{"formula": "Ta2Pt9Ag", "sg": "P4/mmm", "case": "neutral Ta vacancy, 24-atom cell, from the pure elements", "xc": "r2SCAN", "E_form [eV]": 3.81}